Simulation summary

NH-decorated oxygen vacancy close to the a-SiO2/a-InGaZnO4 interface in model 2, 1.3 Å into the amorphous InGaZnO4 from interface 2
functional: HISS
remark: one site in one model; the passivant doesn't stay bonded at the defect; includes a wider rearrangement of the stack; an unsure charge correction; its depth differs with its charge; the same calculation in HSE06 missed its lab check
(+4/+2) charge transition level above the a-InGaZnO4 VBM: 1.82 eV

extra O atom at an interstitial site near the amorphous Al2O3/amorphous InGaZnO4 interface, 5.3 Å into the amorphous InGaZnO4 from interface 2, bonded to 1 Ga + 1 O + 1 Zn at charge +2, bonded to 1 Ga + 2 In at charge -2
functional: TASK
remark: one site in one model; a metastable level in HSE06; the same calculation in HSE06 missed its lab check
(0/-1) charge transition level above the a-InGaZnO4 VBM: 1.11 eV

V_O with 2 added H near the a-HfO2/a-InGaZnO4 interface, 5.7 Å into the amorphous HfO2 from interface 1
functional: HSE
remark: one site in one model; one charge is only metastable; this method missed its lab check
(+2/0) charge transition level above the a-InGaZnO4 VBM: 3.74 eV